At the r²SCAN level, an O vacancy holding two H in amorphous In-Ga oxide (In:Ga = 1:2) (averaged across sites) (remark: a learned potential made the glass; not checked against measurements) shows a ΔE per H for filling the vacancy from H<sub>2</sub>(g), q = +2 (empty) → 0 (filled), E<sub>F</sub> = E<sub>CBM</sub> (negative = favorable) of 0.27 eV.

At the HISS level, an H at an O vacancy site in amorphous In Ge oxide with In and Ge in the atomic ratio 5:1 (averaged across sites) (remark: a learned potential made the glass; not checked against measurements) shows a ΔE per H for filling the vacancy from H<sub>2</sub>(g), q = 0 (empty) → +1 (filled), E<sub>F</sub> = E<sub>CBM</sub> (negative = favorable) of -0.34 eV and a ΔE per H for filling the vacancy from H<sub>2</sub>(g), q = +2 (empty) → +1 (filled), E<sub>F</sub> = E<sub>CBM</sub> (negative = favorable) of -0.62 eV.